We ran DFT-PBE on delafossite CuInO2 (space group R-3m) (remark: the highest of several in any direction) and found that its longitudinal optical phonon frequency at the Γ point is 665 cm⁻¹.

We ran HSEsol on Ruddlesden-Popper Sr2TiO4 (space group I4/mmm) (remark: the highest of several in any direction) and found that its longitudinal optical phonon frequency at the Γ point is 753 cm⁻¹.

We ran DFT (LDA) on ZnAl2O4 spinel (space group Fd-3m) (remark: the highest of several) and found that its longitudinal optical phonon frequency at the Γ point is 825 cm⁻¹.

We ran DFT (LDA) on α-Na3S4Sb (remark: the highest of several in any direction) and found that its longitudinal optical phonon frequency at the Γ point is 391 cm⁻¹.